Simulation summary

Q: What does ωB97M-V//ωB97X-D3(BJ) give for electron-impact ion-pair formation from gas-phase AlBr3 giving AlBr2⁺ and Br⁻ (remark: not checked against measurements)?
A: The thermochemical onset at 0 K is 8.42 eV.

Task: estimate the ωB97M-V//ωB97X-D3(BJ) result for the gas-phase ion-pair formation e⁻ + Mo(allyl)(CO)2 → Mo(allyl)(CO)⁻ + CO⁺ + e⁻ (remark: not checked against measurements; a ground state's spin is unsure).
Answer: thermochemical onset at 0 K 15.06 eV

Q: What does ωB97M-V//ωB97X-D3(BJ) give for dissociative electron attachment to gas-phase SnFBr2 yielding SnBr2⁻ + F (remark: not checked against measurements)?
A: The thermochemical onset at 0 K is 1.27 eV.

Q: What does ωB97M-V//ωB97X-D3(BJ) give for the gas-phase dissociative ionization e⁻ + Ni(C2H4)(CO)3 → Ni(C2H4)(CO)2⁺ + CO + 2 e⁻ (remark: not checked against measurements; far from the other functionals; the double hybrid and the other functionals disagree)?
A: The thermochemical onset at 0 K is 7.91 eV.

Task: estimate the ωB97M-V//ωB97X-D3(BJ) result for WO2⁺ formation from gas-phase WO2I (e⁻ + WO2I → WO2⁺ + I + 2e⁻) (remark: not checked against measurements).
Answer: thermochemical onset at 0 K 12.17 eV

Task: estimate the B2GP-PLYP-D3(BJ)//ωB97X-D3(BJ) result for the gas-phase electron-impact dissociative ionization e + PH(NH2) → PH⁺ + NH2 + 2e (remark: not checked against measurements; a structure keeps a stray imaginary mode).
Answer: thermochemical onset at 0 K 13.30 eV

Task: estimate the r2SCAN-D4//ωB97X-D3(BJ) result for the gas-phase dissociative electron attachment e⁻ + Nb(NtBu)Br2 → Nb(NtBu)Br + Br⁻ (remark: not checked against measurements).
Answer: thermochemical onset at 0 K 1.04 eV

Q: What does ωB97M-V//ωB97X-D3(BJ) give for the gas-phase ion-pair formation e⁻ + AsH(NHMe)2 → As(NHMe)2⁺ + H⁻ + e⁻ (remark: not checked against measurements)?
A: The thermochemical onset at 0 K is 8.03 eV.

Task: estimate the r2SCAN-D4//ωB97X-D3(BJ) result for the gas-phase electron-impact dissociative ionization Ir(SiH3)(CO)3 + e⁻ → CO⁺ + Ir(SiH3)(CO)2 + 2e⁻ (remark: not checked against measurements).
Answer: thermochemical onset at 0 K 15.74 eV

Task: estimate the B2GP-PLYP-D3(BJ)//ωB97X-D3(BJ) result for the gas-phase dissociative electron attachment e⁻ + SiH2BrI → SiH2I⁻ + Br (remark: not checked against measurements).
Answer: thermochemical onset at 0 K 1.75 eV

Q: What does CCSD(T)//ωB97X-D3(BJ) give for the gas-phase ion-pair formation e⁻ + MoCl(CO)3 → Mo(CO)3⁺ + Cl⁻ + e⁻ (remark: not checked against measurements)?
A: The thermochemical onset at 0 K is 8.15 eV.

Q: What does B2GP-PLYP-D3(BJ)//ωB97X-D3(BJ) give for the gas-phase dissociative electron attachment e⁻ + Pd(allyl)(OH) → Pd(allyl)⁻ (rearranged) + OH (remark: not checked against measurements)?
A: The thermochemical onset at 0 K is 2.46 eV.